DFT results

amorphous In-Ga-Zn-O (In:Ga:Zn = 1:4:1), 12 non-hydroxyl O atoms (those within 4 Å of the defect) at interstitial H (charge -1; as a hydroxyl; nearest metals Ga at 2.5 Å, In at 2.7 Å, In at 2.8 Å, In at 3.2 Å and Ga at 3.2 Å) by DFT-r2SCAN (remark: not checked against measurements; a learned potential made the glass; metals trap two of the electrons, and in HSE06 such forms are almost never as stable as charge +1; without the cell's charged background, about 0.2 eV higher per unit of positive charge) => initial-state contribution to the mean oxygen 1s binding-energy shift from the same atoms in the absence of the defect -0.09 eV
H adatom on Si-terminated IrSi(011) (b < a < c setting) with 8.9 CH₃ nm⁻² preadsorbed, A = 1.57 nm² by optB88-vdW//rev-vdW-DF2 (remark: the same calculation in rev-vdW-DF2 missed its lab check on clean surfaces; the layer has a lower arrangement that the search missed) => H₂(g)-referenced formation energy -0.55 eV, E_ads − E_ads(clean surface), positive if weaker -0.26 eV
monoclinic hafnium dioxide, Rh_Hf defect, charge 0, spin 1/2, about C1 symmetry, nucleus: Hf with 7 O at 2.04 to 2.25 Å, 3.85 Å from the atom with the most spin by DFT-HSE06 (remark: hardly checked against measurements for such a metal; the isotropic part lacks core polarization) => isotropic component of the ¹⁷⁷Hf hyperfine tensor 5.20 MHz, ¹⁷⁷Hf anisotropic hyperfine parameter b (A∥ = a + 2b) 1.12 MHz
clean W(110) surface after uptake of 4.7 I atoms/nm², reaction HI(g) → I(surface) + 1/2 H2(g), cell area 0.85 nm² by r²SCAN+rVV10 (remark: this method missed its lab check) => mean reaction energy between zero coverage and this coverage -2.67 eV
a shorted capacitor of wurtzite Al0.67Sc0.33N (0001) between Pt(111) electrodes, 8 cation planes thick, ordered alloy with zigzag chains of the rarer cation, fcc Pt strained to fit the film, abrupt single-domain model, polarized from bottom to top, with one added H atom in the layer of cation plane 7 from the bottom, one per 55 Å², neutral cell by PBEsol on r²SCAN+rVV10 geometries (remark: not checked against measurements) => E_f of the added H vs. H₂ at 0 K (uncorrected) 0.11 eV
cubic boron nitride (#216), Hᵢ–C_B pair, S = 1/2 center, net charge +1, symmetry ~C3v by PBEsol on HSE06 geometries => summed spin population Σρ(B) 0.13 electrons, summed spin population Σρ(C) 0.41 electrons, summed spin population Σρ(H) 0.11 electrons, summed spin population Σρ(N) 0.34 electrons
arsenic vacancy near the interface of (110)-oriented In₀.₅Ga₀.₅As with Al₂O₃, distance into In₀.₅Ga₀.₅As from interface 1 of 5.0 Å, interface 1 being the upper (110) face of In₀.₅Ga₀.₅As against Al₂O₃, neighbours 2 Ga + 2 In by HISS (remark: one site in one model; includes a wider rearrangement of the stack; not converged with the cell's size; the same calculation in HSE06 missed its lab check) => effective Hubbard correlation energy U of the defect at charge -1 0.60 eV, effective Hubbard correlation energy U of the defect at charge -2 -0.22 eV
one N atom on free-standing graphene with a V6 pore whose 6 edge carbons are each capped by one H by transition-state theory on HSE06-D3(BJ) on r²SCAN+rVV10 geometries (remark: not checked against measurements; bonds of the sheet break open; rough, by a factor of ten or more; no tunnelling) => log_10[k(25 °C)/s⁻¹] for crossing the sheet-penetration barrier from the site where it lands -3.2, log_10[k(400 °C)/s⁻¹] for crossing the sheet-penetration barrier from the site where it lands 5.8